{"formula": "decomposition of surface-bound MoO2Br2 to surface-bound MoO2Br and Br on Mo(110) with 23.2 coadsorbed B atoms per nm²", "case": "supercell area of 1.12 nm²", "xc": "optB88-vdW//rev-vdW-DF2", "remark": "the same calculation in rev-vdW-DF2 missed its lab check on clean surfaces' barriers; it binds differently on the clean surface", "TS energy shift, covered minus clean surface, gas-referenced [eV]": 4.77}
{"formula": "reaction Ru(PhEt)(chd)* → Ru(PhEt)* + chd* on Ru(0001) precovered with 5.0 O per nm²", "case": "1.59 nm² cell, PhEt: ethylbenzene, chd: 1,3-cyclohexadiene", "xc": "rev-vdW-DF2", "remark": "this method missed its lab check on clean surfaces' barriers; the clean surface's value is doubtful; DFT didn't follow the whole path; it binds differently on the clean surface", "TS energy shift, covered minus clean surface, gas-referenced [eV]": 2.22}